Q: What does GGA-PBEsol give for IKNiS6 in P312, #149?
A: The lattice parameter a is 5.981 Å, the unit-cell parameter c is 7.453 Å, the ρ_calc is 3.000 g/cc and the average distance from each atom to its closest neighbor is 2.350 Å.

Q: What does GGA-PBE give for Co2Fe2Ge2Y in Pnnm, #58?
A: The lattice parameter a is 6.692 Å, the unit cell dimension b is 7.596 Å and the unit-cell parameter c is 3.998 Å.